{"formula": "CsSbPo2", "sg": "P21/c", "case": "interstitial H", "xc": "r2SCAN+rVV10 with HSE06 band edges", "ε(-/+) − E_v [eV]": 0.47, "E_c − ε(-/+) [eV]": 0.28}